DFT results

When N on O's site in amorphous InGaZnO4 of low density (5.53 g/cm³) (at an O site originally bonded to Zn at 1.84 Å, Zn at 1.87 Å, In at 2.11 Å) is calculated with HSE06 (relaxed in HSE06) (remark: a learned potential made the glass; not checked against measurements, and a related check on crystals missed; one site in one model; may include the glass's own relaxation; the glass itself moved as HSE06 relaxed it), the (0/1+) charge transition level below the CBM is 0.71 eV, the (1-/0) charge transition level below the CBM is 0.76 eV, the (1-/1+) charge transition level above the VBM is 2.04 eV, the (0/1+) charge transition level above the VBM is 2.06 eV and the (1-/0) charge transition level above the VBM is 2.01 eV. When the band of the bend of OH bonded to Si (mixed with the motion of the slab's own bonds; the 2nd highest in wavenumber of 3 such; one mode per cell) at the reacting site before the step Hf-O-H* + ZrCl4 → Hf-O-ZrCl3* + HCl (earlier: HfCl4 binds at O-H and loses Cl as HCl, then H2O replaces the grafted group's Cl with OH, releasing HCl (three times)) on α-cristobalite SiO2(101) with 4.9 single silanols per nm² (1.6 nm² cell) is calculated with r2SCAN+rVV10 (remark: such values missed their lab check in r2SCAN+rVV10), the wave number (harmonic) is 986 cm^-1.